DFT results

Within r²SCAN+rVV10, a surface Co atom (bonded to 9 Co, and to O of the adsorbate; 0.1 Å above the adsorbate-free surface's top heavy atom; one of 4 alike) beside intact adsorbed MoO2Cl2 on bare Co(0001) (coverage 1.19 per nm²) (remark: partly dissociated, with a bond stretched by over 18%; at best metastable, as a reacted form is lower) is found to have a shortest Co–Co bond of 2.44 angstrom, a longest Co-Co bond distance of 2.52 angstrom and an interatomic distance of the Co-O bond (substrate to adsorbate) of 2.08 angstrom.